{"compound": "amorphous InGaZnO4", "system": "O atom (bonded to 2 In and 1 Zn; to 2 In and 1 Ga without the defect; 1.48 Å from the defect) at interstitial H (charge +1; as a hydroxyl; nearest metals Ga at 2.3 Å, Zn at 2.6 Å, In at 2.8 Å, In at 2.9 Å and In at 3.0 Å)", "method": "HSE06 on r2SCAN geometries", "remark": "such values missed their lab check; a learned potential made the glass; includes a lasting rearrangement of the glass", "quadrupole coupling C_Q of ¹⁷O [MHz]": 4.29}